Simulation summary

compound  symmetry  case  functional  remark  result
P6_3mc GaN with a substitutional S_N concentration of 6.1×10²⁰ cm⁻³ (1.39% of N sites)  -  neutral dopants on a regular lattice, r2SCAN cell of the dopant-free crystal, SOC off  LAK on r2SCAN geometries  not checked against measurements  Fermi level relative to the conduction band minimum in the rigid-band model of the undoped host with the same number of electrons 0.929 eV; Fermi-level density of states N(EF) for the same number of electrons in rigid host bands 1.3e+21 per eV per cm³
cleavage of adsorbed SiBrCl into adsorbed SiCl and one Br adatom on the Si-terminated (021) face of TiSi2 in the C49 structure (lattice constants ordered a < c < b)  -  -  optB88-vdW//rev-vdW-DF2  the same calculation in rev-vdW-DF2 missed its lab check; the surface itself rearranges; no saddle, as the path falls straight to the products  barrier along the proposed path, relative to the adsorbed reactant 0.10 eV
gaseous RhBr  -  name: rhodium monobromide  B2GP-PLYP-D3(BJ)//ωB97X-D3(BJ)  not checked against measurements  vertical EA 1.60 eV; adiabatic electron affinity (EA_a) 1.67 eV; first VDE of the corresponding monoanion 1.67 eV
β-Si3N4  P63/m  interstitial Ta, charge +3, spin 1, about S6 symmetry, nucleus: N with 3 Si at 1.72 to 1.75 Å, 3.25 Å from the atom with the most spin, mean of 6 alike  HSE06  -  nitrogen-14 hyperfine interaction tensor eigenvalue closest to zero 0.44 MHz; intermediate-magnitude principal value of the ¹⁴N hyperfine tensor 0.45 MHz; ¹⁴N hyperfine A-tensor eigenvalue with the largest absolute value 1.76 MHz; core-polarization contribution to the ¹⁴N isotropic hyperfine coupling constant -0.28 MHz
non-crystalline In–Ga–Zn oxide with [In]:[Ga]:[Zn] = 2:2:1  -  Ga atom (bonded to 5 O; 3.76 Å from the defect) at interstitial H (charge -1; as H on metal; nearest metals Ga at 1.5 Å, Ga at 2.5 Å, In at 2.6 Å, In at 3.0 Å and In at 3.1 Å)  r2SCAN  not checked against measurements; a learned potential made the glass; usually not the lowest form at this charge; includes a lasting rearrangement of the glass; without the cell's charged background, about 0.2 eV higher per unit of positive charge; with the core hole its sign may differ  initial-state ΔBE(Ga 1s) vs. the Ga mean in the defect-free film -0.36 eV; ΔEB(Ga 1s, initial state) with respect to the same site in the defect-free cell -0.06 eV
fluorine incorporated in place of oxygen in an amorphous In-Ga-O network (In-to-Ga ratio of 2 to 1)  -  3-site mean, nearest neighbours of the replaced O: 1 In, 2 Ga  HSE06  a learned potential made the glass; not checked against measurements; some of its traps are shallow in r2SCAN, and may ionise in a larger cell  transition level ε(1-/1+) measured down from the CBM -1.08 eV
(0001)-oriented α-Al2O3 with its surface hydroxylated to 15.3 bridging OH per nm²  -  C atom (bonded to 2 H, C and Ga; one of 3 alike) of intact adsorbed GaEt3, surface concentration Γ = 0.73 nm⁻²  HSE06 ΔSCF on r2SCAN+rVV10 geometries  not checked against measurements  core-level C 1s binding-energy shift (relative to C bonded to 2 H, C and Ga in gaseous GaEt3) -1.59 eV
gaseous TiCl4(OMe2)⁺  -  doublet, cation of: tetrachloro(dimethyl ether)titanium  ωB97X-D3(BJ)  -  shortest central atom–ligand distance d(Ti–Cl) 2.125 Å; longest centre–ligand distance r_max(Ti–Cl) 2.325 Å; Ti–O separation 2.018 Å; smallest angle between two Ti–Cl bonds at the same Ti atom 66 deg; maximum Cl-Ti-Cl angle 124 deg; smallest chlorine–titanium–oxygen angle 86 deg
Mg_Si in WSi2(112) (tetragonal phase, Si termination, depth 4.4 Å)  -  -  r2SCAN+rVV10 on rescaled rev-vdW-DF2 geometries  the same calculation in rev-vdW-DF2 missed its lab check on pure metals  substitutional energy of Mg at the Si site (μ_Mg and μ_Si from the pure solids) 1.47 eV
5-atom Sn cluster on α-SiO2(101) (cristobalite) with a surface F density of 4.9 nm⁻²  -  lowest-lying isomer found, unreacted with the support  PBEsol  the same calculation in r2SCAN+rVV10 missed its lab check  energy per atom to break the cluster up completely into isolated adatoms on the surface 2.57 eV; energy to remove one atom from the cluster as an isolated adatom 3.37 eV; energy to split into supported clusters of 3 and 2 atoms 4.47 eV
P42/nmc-phase Hf0.5Zr0.5O2 with 12.5% Y and 6.25% Ti cation substitution, compensated by vacancies on 3.12% of the O sites  -  fully relaxed Hf13Zr13Y4Ti2O62 supercell, one special quasi-random structure  LDA  the same calculation in r2SCAN+rVV10 missed its lab check  direction-averaged clamped-strain static permittivity 41.3; smallest principal static relative permittivity, strain-clamped 23.5; intermediate principal static dielectric constant (strain-clamped) 35.0; largest principal static dielectric constant at fixed strain 65.3
monoclinic HfO2  -  Ti on the Hf site, ground-state configuration in each charge state  HSEsol  not checked against measurements  transition level ε(0/1+) measured from the VBM 0.27 eV; pressure coefficient of the (+1/0) transition level relative to the valence band maximum 8 meV/GPa; d(EC − ET)/dp, +1/0 level 3 meV/GPa
isolated Ru adatom on Ru(0001) with 0.25 ML of In substituted into the surface layer  -  -  RPBE  the same calculation in r2SCAN+rVV10 missed its lab check on metal adatoms; the added element's arrangement is assumed  atomic adsorption energy with respect to the isolated atom (negative means binding) -4.724 eV
monoclinic As2Se3  P21/c  Hf on As's site, on the 4e site with 3 Se neighbours at a mean 2.42 Å, with the pure elements as reservoirs  rev-vdW-DF2 with HSE06 band edges  not checked against measurements  E_form (EF at midgap) -1.97 eV; energetically most favorable charge state, Fermi level halfway between VBM and CBM 1 e
the gas-phase reaction Ga(OMe)3 → GaH(OMe)2 + HCHO  -  -  transition-state theory on r2SCAN-D4//PBE0-D3(BJ)  not checked against measurements  log10[k∞(200 °C)/s⁻¹] -4.3; log10[k∞(300 °C)/s⁻¹] -1.2; log10[k∞(400 °C)/s⁻¹] 1.0
single gas-phase pair of neutral Ti and Y atoms  -  lowest potential curve found, separated-atom asymptote set to zero  scalar-relativistic MP2  not checked against measurements; far from CCSD(T), as second order isn't enough  two-body interaction energy at 1.4 Å separation 18.70 eV; two-body interaction energy at 1.5 Å separation 10.89 eV; two-body interaction energy at 1.6 Å separation 5.788 eV
[Co(C4H3O6)(H2O)3]⁻ anion in water  -  octahedral, quartet, ligand bound by 1 alcohol O, 1 alcohol OH and 1 carboxyl O, protonated at coordinated alcohol O; ligand, in any protonation state: L-tartrate  ωB97M-V/SMD//B3LYP-D4 with no outer waters  -  Co IAO atomic charge 1.38 e; intrinsic atomic orbital charge on the L-tartrate ligand -2.57 e; mean IAO partial charge on the H₂O ligands 0.06 e; most positive H atomic charge (IAO) 0.436 e; unpaired spin population on the Co atom 2.76
HBr adsorbed on diamond(100)-(2×1), with one H on each dimer atom  -  coverage 0.99 per nm², intact  r2SCAN+rVV10  -  net atoms-in-molecules (Bader) charge on the adsorbate -0.01 e; ΔE_vac on adsorption 0.35 eV
cleavage of Ir(CH2CHCH2)3* into Ir(CH2CHCH2)2* and CH2CHCH2* on IrSi(011) terminated by Si (axis convention b < a < c)  -  -  harmonic transition-state theory on RPBE//rev-vdW-DF2  the barrier may be far too high, as the path may not begin at the reactant's lowest pose; DFT didn't follow the whole path  log10(kf/s⁻¹) at 200 °C 1.8; log10(kf/s⁻¹) at 300 °C 3.7; log10(kf/s⁻¹) at 400 °C 5.1; common logarithm of the rate constant of the back reaction in s⁻¹ per site, at 300 °C and unit coverages -7.5; log10 of the reactive sticking probability at 300 °C -9.9
peroxide-type STH defect (q = +2) in a-InGaZnO (In/Ga/Zn = 1/4/1)  -  on atoms within a few Å of an O site at the top of the valence band, originally bonded to Ga at 1.84 Å, Zn at 2.04 Å, Ga at 2.18 Å, In at 2.27 Å, Fermi level at the conduction band minimum, against the perfect film  r2SCAN  a learned potential made the glass; not checked against measurements, and a related check on crystals missed; one site in one model; includes a lasting rearrangement of the glass  formation energy in charge state +2 3.20 eV
amorphous InGaZnO4  -  O atom (bonded to 2 Ga and 1 Zn; 2.71 Å from the defect) at interstitial H (charge -1; as H on metal; nearest metals Ga at 1.9 Å, In at 1.9 Å, Ga at 3.2 Å, Ga at 3.2 Å and Ga at 3.4 Å)  r2SCAN  such values missed their lab check; a learned potential made the glass; usually not the lowest form at this charge; includes a lasting rearrangement of the glass  C_Q (e²qQ/h) of ¹⁷O 5.09 MHz; electric-field-gradient (EFG) asymmetry η 0.52
threefold-coordinated As with a dangling bond, bonded to one As, one Ga and one In, near the interface of Al2O3 on the As-terminated In0.5Ga0.5As(001) surface  -  0.9 Å into the In0.5Ga0.5As from interface 1, the upper As-terminated (001) face of In0.5Ga0.5As against Al2O3, Fermi level at the VBM of In0.5Ga0.5As, against H2 molecules  r2SCAN  one site in one model; not checked against measurements  formation energy in charge state -1, referenced to the H-passivated site 0.45 eV
planar-constrained hexagonal h-Al0.75Sc0.25N with 16.7% of the cations replaced by Ga  -  epitaxially strained to the (0001) plane of the wurtzite phase at +1% biaxial strain, single Al28Sc12Ga8N48 SQS  r2SCAN+rVV10  -  volume/cation 20.74 Å3; ratio of the c to the a lattice parameter 1.383; mean of the two in-plane normal stresses (positive in tension) -20.6 GPa
diamond cubic Si  Fd-3m  C on Si's site next to Sb on Si's site, charge 0, spin 1/2, about C3v symmetry, nucleus: Si with 4 Si at 2.36 Å, 8.08 Å from the atom with the most spin, mean of 3 alike  r2SCAN on HSE06 geometries  the isotropic part lacks core polarization  Si-29 contact hyperfine constant -21.1 MHz; ²⁹Si dipolar hyperfine coupling T (A∥ = a_iso + 2T) -1.19 MHz